Sr6Pd5O15 [#5], Cl_O, site 4c at 0.14 0.85 0.85
functional: HSE06
E(0/+) - E_VBM: 1.27 eV
E_CBM - E(0/+): 1.27 eV

BaHfN2 [#129], Ba_Hf
functional: r2SCAN with HSE06 band edges
zero-phonon line for hole capture in charge state -2: 1.43 eV
Franck-Condon shift d_FC for capture of a hole by a center of charge -2: 0.50 eV
mean phonon energy ħω for hole capture at q = -2: 34 meV
lower-bound Huang-Rhys factor for capture of a hole by the defect with charge -2: 14.8
ΔE_b (classical, nonradiative hole capture, q = -2): 0.44 eV
emission peak energy for radiative hole capture in charge state -2: 0.93 eV

Rb4P2S6·6H2O [P21/c], (010) surface, ending in 2 H (out of SH2) over O (out of RbO), Rb (out of RbO), S (out of SH2), Rb, H, HO, S, O, S, H, H, 2 P, H, H, S, O, S, HO, H, Rb, SH2, RbO, RbO, SH2 and Rb, from the bulk band edges
functional: HSE06
ionization potential (IP): 5.79 eV

CuRhSiS4 [Imma], (011) surface, ending in half a plane of Rh over Cu, from the bulk band edges
functional: r2SCAN
electron affinity: 3.72 eV

Cu2AlBSe4 [I-4], B on Al's site
functional: HSE06
E(2−/0) - E_VBM: 2.57 eV
E_CBM - E(2−/0): 0.07 eV

Sr2Mg0.25Ca0.75WO6 [I4/m], random alloy
functional: HSE06
remark: The cell didn't keep the structure that is given, since the atoms of one kind of site moved 0.35 Å together, so its values are those of a distorted form
energy of the lowest conduction band near the k-point (0.32, 0.34, 0) above the valence-band top: 4.68 eV
energy of the lowest conduction band near the k-point (0.17, 0.17, 0) above the valence-band top: 4.83 eV
E_c(Γ) − E_VBM: 4.86 eV

zinc-blende SiGe [#216], nearest-neighbor B_Si–Ga_Si pair, an ordered alloy
functional: HSE06
remark: B_Si–Ga_Si(-2) can rearrange into a lower defect; B_Si(-1) can rearrange into a lower defect
pair binding energy (B_Si^{-} + Ga_Si^{-} → (B_Si–Ga_Si)^{2-}, positive if bound): -0.27 eV

hexagonal La2O3, nearest-neighbor Ge_La–Si_La pair
functional: HSE06
remark: shallow levels aren't counted
highest stable charge state: 2 e

EuCuTeF [P4/nmm], (101) surface, ending in Te over CuF, from the bulk band edges
functional: r2SCAN
electron affinity: 2.76 eV

Ti6In2N [#123], (101) face, half a layer of Ti termination above TiIn
functional: r2SCAN
change in distance of the outermost Ti atoms from the slab midplane on relaxation: -0.19 Å

Zr5Sn3 [P63/mcm], neutral Sn vacancy, Sn-rich
functional: r2SCAN
formation enthalpy: 4.03 eV

La3Si2 [#127], (100) face, La termination above Si
functional: r2SCAN
surface energy γ: 0.89 J/m2

Ta4SeS [P4mm]
functional: r2SCAN+rVV10
average volume per atom: 17.9 A^3/atom

Te2Se [P63mc], interstitial H
functional: HSE06
E(0/+) - E_VBM: 0.80 eV
E_CBM - E(0/+): 0.00 eV

La3AlCrS7 [#4], (10-1) face, S termination above S and La
functional: r2SCAN
surface energy γ: 0.75 J/m2

W(S0.25Se0.75)2 [#194], disordered solid solution
functional: HSE06
K-point conduction-band edge measured from the valence-band top: 1.73 eV

InGaZnO4 [P2/m], O vacancy, an ordered alloy
functional: HSE06
net magnetic moment of the defect with charge +2: 0 μ_B
net magnetic moment of the defect with charge 0: 0 μ_B

KTbS2 [#166], P_S, in the growth that favours it most
functional: r2SCAN+rVV10 with HSE06 band edges
remark: further charges may be stable
E_form at the VBM (q = +3): -0.26 eV
E_form at the VBM (q = +2): 0.27 eV
E_form at the VBM (q = +1): 0.91 eV
E_form at the VBM (q = 0): 1.46 eV
E_form at the VBM (q = -1): 2.96 eV

Sr2CaP2 [#72], V_P
functional: r2SCAN+rVV10 with HSE06 band edges
unpaired electron count at charge +2: 1
unpaired electron count at charge +1: 0.00
unpaired electron count at charge 0: 1

zinc-blende ZnS [F-43m], Cl on S's site next to a vacancy of S
functional: HSE06
remark: the host may rearrange around Cl_S–v_S(-1)
pair binding energy (Fermi level at the conduction band minimum, positive if bound): 1.15 eV

α-GeSe [Pnma], As on Ge's site, in the growth that favours it most
functional: r2SCAN+rVV10 with HSE06 band edges
midgap formation energy: 0.99 eV

β-SiC, Cu_i, in the growth that favours it most
functional: r2SCAN with HSE06 band edges
midgap formation energy: 4.26 eV

SnNbF7 [#11], V_F, site 2e at 0.38 0.25 0.42, in the growth that favours it most
functional: r2SCAN+rVV10 with HSE06 band edges
remark: By its imaginary polar vibration the perfect crystal would distort at 0 K, and these numbers are for the undistorted form
E_form at the VBM (q = +1): -2.67 eV
E_form at the VBM (q = 0): 0.67 eV
E_form at the VBM (q = -1): 4.79 eV

MnGeS4 [#12], (100) face, 2 S termination above MnGe, from the bulk band edges
functional: r2SCAN+rVV10
electron affinity: 5.98 eV

β-Ga2O3 [#12], Fe_Ga, site 4i at 0.34 0 0.19
functional: HSE06
zero-phonon line for hole capture in charge state -1: 3.66 eV
Franck-Condon shift d_FC for capture of a hole by a center of charge -1: 0.99 eV
mean phonon energy ħω for hole capture at q = -1: 71 meV
lower-bound Huang-Rhys factor for capture of a hole by the defect with charge -1: 13.9
ΔE_b (classical, nonradiative hole capture, q = -1): 1.79 eV
emission peak energy for radiative hole capture in charge state -1: 2.67 eV

Cu2ZnSnSe2S2 [#42], (010) face, Se termination above 2 Cu, from the bulk band edges
functional: r2SCAN
electron affinity: 5.34 eV

polar orthorhombic ZrO2, S_O, site 4a at 0.13 0.43 0.36
functional: r2SCAN with HSE06 band edges
unpaired electron count at charge +4: 0.00
unpaired electron count at charge +2: 0.00
unpaired electron count at charge 0: 0.00
unpaired electron count at charge -2: 0.00
unpaired electron count at charge -3: 1

CaSc4Pd5 [#123], (100) face, CaSc4 termination above 5 Pd
functional: r2SCAN
work function: 3.42 eV

Ca2CuFeO3S [P4/nmm], (001) surface, ending in half a plane of Cu over S
functional: r2SCAN
isotropic surface stress f (tensile positive): -1.2 N/m

CrNiAs2 [#58], (110) face, 0.75 As (out of As) termination above 2 Ni
functional: r2SCAN
work function: 5.19 eV

δ-GeS2 [I41/acd], (110) surface, ending in S over Ge, from the bulk band edges
functional: HSE06
ionization potential (IP): 6.89 eV

YSc2N3 [#164], Zr_Sc
functional: r2SCAN with HSE06 band edges
remark: Its formation energy is below zero at every Fermi level, so either the crystal takes up this defect in bulk, or a competing phase that would limit it isn't listed
E(0/+) - E_VBM: 0.91 eV
E_CBM - E(0/+): 0.00 eV